Simulation summary

formula & space group & case & expt. & theory & remark & calculated E$_{gap}$ [eV] \\
\hline
Hg$_6$S$_5$Se & P$\bar{4}$m2, no. 115 & - & - & HSE06+D3(BJ) & - & 0.30 \\
SbGaNP & Pm, no. 6 & -0.75% strain applied along the [001] axis & - & DFT (PBEsol) & - & 0.00 \\
Mg$_2$CdZnS$_4$ & I$\bar{4}$2m, no. 121 & +2.4% equibiaxial strain in (001) & - & DFT (PBE) & - & 2.14 \\
GeSi$_2$O$_6$ & C222, no. 21 & - & - & PBE0@PBE & - & 7.33 \\
TiO2 & P6222 & -4.5% biaxial strain in the (11-20) plane & unstrained TiO2 (phase not stated): band gap 3.2 eV (bulk) & hybrid DFT (HSE06) & - & 5.11 \\
GaTa & Cmmm, no. 65 & - & - & revPBE & - & 0.00 \\
BaHfGe$_2$Cl & Cc, no. 9 & +2.4% axial strain along [100] at fixed cross-section & - & DFT (PBE) & - & 0.00 \\
ordered Sn$_{0.3125}$Ge$_{0.6875}$ & Pmm2, no. 25 & +1.5% (010) biaxial strain, out-of-plane dimension fixed & - & DFT (LDA) & - & 0.00 \\
Sb$_2$STe$_2$ & Cm, no. 8 & external pressure of 3 GPa & - & PBEsol+D3 & doubtful: the gap is so narrow that the bands may be crossed or inverted & 0.05 \\
AuCu3-type ScIn$_3$ & - & - & - & DFT (PBE) & - & 0.00 \\
LaLuO3 & P3m1 & -2% biaxial strain in the (0001) plane & unstrained LaLuO3 (perovskite, Pnma): optical gap 5.6 eV & DFT (LDA) & - & 4.04 \\
EuCd$_2$As$_2$ & P$\bar{3}$m1, no. 164 & in the unit cell of BaCd$_2$As$_2$ & - & DFT (PBEsol) & - & 0.00 \\